First-principles data

## amorphous InGaZnO4 with 6.9 OH per nm², surface Zn atom (bonded to 3 O, and to N of the adsorbate; 1.2 Å below the adsorbate-free surface's top heavy atom) beside intact adsorbed pyridine, coverage 0.86 per nm²
PBEsol ΔSCF on r2SCAN+rVV10 geometries results
remark: its lab check passed, but had no case like this; one small patch, and a learned potential made the glass; the surface is metastable, as it has a lower form; its calibration, in a metal, may not carry over; a bond of the surface opens
BE(Zn 2p3/2) relative to E_vac of the surface prior to adsorption (single-line experimental calibration): 1025.78 eV